First-principles data

Ge$_2$Se$_3$Sr (P$\bar{3}$m1, No. 164) by GGA-PBEsol => C$_{13}$ 42.82 GPa, C$_{33}$ 95.92 GPa, C$_{44}$ 54.29 GPa, Poisson's ratio (Voigt–Reuss–Hill average) 0.235, polycrystalline P-wave velocity 4.480 km/s, polycrystalline shear wave velocity 2.637 km/s